Computed values

Within HSE06 on r2SCAN geometries, an O atom (bonded to 2 In and 1 Ga; 3.77 Å from the defect) at interstitial H (charge +1; as a hydroxyl; nearest metals Ga at 2.4 Å, In at 2.6 Å, In at 2.8 Å, Zn at 2.9 Å and Ga at 3.1 Å) in a-InGaZnO4 model prepared by cooling at 270 K/ps (remark: such values missed their lab check; a learned potential made the glass) is found to have a ¹⁷O quadrupole coupling constant (C_Q) of 4.63 MHz.
Within r2SCAN meta-GGA, an O atom (bonded to 2 Ga and 1 Zn; 3.37 Å from the defect) at interstitial H (charge -1; as a hydroxyl; nearest metals Zn at 2.5 Å, In at 2.6 Å, Zn at 2.6 Å, Zn at 2.9 Å and Zn at 3.0 Å) in amorphous phase of In-Ga-Zn-O with 1:1:2 cation stoichiometry (remark: such values missed their lab check; a learned potential made the glass; it may ionize in a larger cell; metals trap two of the electrons, and in HSE06 such forms are almost never as stable as charge +1; includes a lasting rearrangement of the glass) is found to have a ¹⁷O quadrupole coupling constant (C_Q) of 4.95 MHz and an EFG asymmetry parameter η of 0.49.
An O atom (bonded to 3 In; 3.98 Å from the defect) at interstitial H (charge +1; as a hydroxyl; nearest metals In at 2.6 Å, In at 2.6 Å, In at 2.7 Å, In at 3.2 Å and In at 3.5 Å) in amorphous phase of In-Ga-Zn-O with 4:1:1 cation stoichiometry was studied in r2SCAN meta-GGA (remark: such values missed their lab check; a learned potential made the glass; the structure isn't a minimum in HSE06), where its ¹⁷O quadrupole coupling constant (C_Q) equals 4.90 MHz and its EFG asymmetry parameter η equals 0.38.
An O atom (bonded to 1 In and 2 Ga at 1.90 to 2.17 Å) in amorphous phase of In-Ga-Zn-O with 1:2:1 cation stoichiometry (defect-free, quenched sample 1) was studied in HSE06 on r2SCAN geometries (remark: such values missed their lab check; a learned potential made the glass), where its ¹⁷O quadrupole coupling constant (C_Q) equals 5.23 MHz.
Within LAK on r2SCAN geometries, an O atom (bonded to 2 In and 2 Zn; 2.98 Å from the defect) at an O vacancy (charge 0; the missing O was bonded to 1 Ga and 2 Zn; nearest metals Ga at 1.6 Å, Zn at 1.7 Å, Zn at 1.8 Å, In at 3.0 Å and Ga at 3.4 Å) in amorphous In-Ga-Zn oxide (In:Ga:Zn = 5:1:3) (remark: such values missed their lab check; a learned potential made the glass) is found to have a ¹⁷O quadrupole coupling constant (C_Q) of 2.34 MHz.
Within r2SCAN meta-GGA, an O atom (bonded to 4 Ga; to 3 Ga without the defect; 3.40 Å from the defect) at an O vacancy (charge +2; the missing O was bonded to 3 Ga; nearest metals Ga at 2.1 Å, Ga at 2.4 Å, Ga at 3.0 Å, Ga at 3.2 Å and Ga at 3.5 Å) in a-Ga2O3 (remark: such values missed their lab check; a learned potential made the glass; the structure isn't a minimum in HSE06; includes a lasting rearrangement of the glass) is found to have a ¹⁷O quadrupole coupling constant (C_Q) of 3.75 MHz and an EFG asymmetry parameter η of 0.71.
Within r2SCAN meta-GGA, an O atom (bonded to 1 In, 1 Ga and 1 Zn at 1.80 to 2.19 Å) in amorphous In-Ga-Zn oxide (In:Ga:Zn = 1:3:2) (defect-free, quenched sample 2) (remark: such values missed their lab check; a learned potential made the glass) is found to have a ¹⁷O quadrupole coupling constant (C_Q) of 5.21 MHz and an EFG asymmetry parameter η of 0.63.
Within HSE06 on r2SCAN geometries, an O atom (bonded to 1 In, 1 Ga and 1 Zn; 3.57 Å from the defect) at an O vacancy (charge +2; the missing O was bonded to 1 In, 1 Ga and 1 Zn; nearest metals Zn at 2.2 Å, In at 2.2 Å, Ga at 2.3 Å, Zn at 3.3 Å and In at 3.4 Å) in amorphous phase of In-Ga-Zn-O with 4:2:3 cation stoichiometry (remark: such values missed their lab check; a learned potential made the glass) is found to have a ¹⁷O quadrupole coupling constant (C_Q) of 2.92 MHz.
An O atom (bonded to 1 In, 1 Ga and 1 Zn; 3.46 Å from the defect) at an O vacancy (charge +2; the missing O was bonded to 1 In, 2 Ga and 1 Zn; nearest metals Zn at 2.3 Å, In at 2.6 Å, Ga at 2.8 Å, Ga at 2.9 Å and Ga at 3.1 Å) in amorphous phase of In-Ga-Zn-O with 1:3:6 cation stoichiometry was studied in LAK on r2SCAN geometries (remark: such values missed their lab check; a learned potential made the glass), where its ¹⁷O quadrupole coupling constant (C_Q) equals 6.26 MHz.
Within LAK on r2SCAN geometries, an O atom (bonded to 1 In, 1 Ga and 1 Zn; 2.65 Å from the defect) at interstitial H (charge -1; as H on metal; nearest metals Zn at 1.6 Å, Ga at 1.8 Å, In at 3.0 Å, In at 3.2 Å and Zn at 3.3 Å) in amorphous phase of In-Ga-Zn-O with 2:1:1 cation stoichiometry (remark: such values missed their lab check; a learned potential made the glass; usually not the lowest form at this charge) is found to have a ¹⁷O quadrupole coupling constant (C_Q) of 4.58 MHz.
Within LAK on r2SCAN geometries, an O atom (bonded to 2 In and 1 Ga; 3.22 Å from the defect) at interstitial H (charge -1; as H on metal; nearest metals In at 1.9 Å, In at 2.0 Å, In at 2.4 Å, Ga at 2.7 Å and Ga at 3.2 Å) in amorphous In-Ga-O with In:Ga = 2:1 (remark: such values missed their lab check; a learned potential made the glass; usually not the lowest form at this charge) is found to have a ¹⁷O quadrupole coupling constant (C_Q) of 3.18 MHz.
An O atom (bonded to 1 In and 3 Zn at 1.91 to 2.21 Å) in amorphous In-Zn-O with In:Zn = 1:2 (defect-free, quenched sample 2) was studied in HSE06 on r2SCAN geometries (remark: such values missed their lab check; a learned potential made the glass), where its ¹⁷O quadrupole coupling constant (C_Q) equals 5.00 MHz.
An O atom (bonded to 3 In and 1 Ga; 3.66 Å from the defect) at an O vacancy holding two H (charge +2; as one H on metal and a hydroxyl; the missing O was bonded to 1 In, 1 Ga and 2 Zn; nearest metals Zn at 1.7 Å, Ga at 2.0 Å, Zn at 2.1 Å, In at 3.0 Å and Ga at 3.4 Å) in amorphous phase of In-Ga-Zn-O with 3:1:2 cation stoichiometry was studied in HSE06 on r2SCAN geometries (remark: such values missed their lab check; a learned potential made the glass; includes a lasting rearrangement of the glass), where its ¹⁷O quadrupole coupling constant (C_Q) equals -2.62 MHz.